Computed values

- Ta5VC6 (P-3m1): PBEsol+DMFT calculated band gap 0.00 eV
- potassium sodium thallium iodide (K2NaTlI4) (P2/m): GGA-PBEsol static permittivity 8.1
- AsGa4PSb2 (Pmm2): revTPSS (remark: doubtful: it includes the strain energy of another functional's geometry) energy of formation -0.17 eV per atom
- SrRh2Zn (R-3m): vdW-DF-cx (remark: doubtful: it includes the strain energy of another functional's geometry) energy of formation -0.23 eV per atom
- barium magnesium nitride (Ba3MgN) (Pm-3m): optB88-vdW volume 36.5 Å³ per atom
- Zn5Cu4 (I4/mmm), at 8 GPa: HSEsol density of states within about 0.2 eV of the Fermi level 0.170 states/eV per atom
- CoAl4 intermetallic (R-3m): HSE (remark: doubtful: the run may have ended in a false, metastable or unconverged electronic or spin state) lowest optical phonon at the zone centre (negative if imaginary) 96.12 cm⁻¹
- SSeTlY (P-6m2), under uniaxial strain of -3.6% in the [0001] direction: HSE calculated band gap 1.72 eV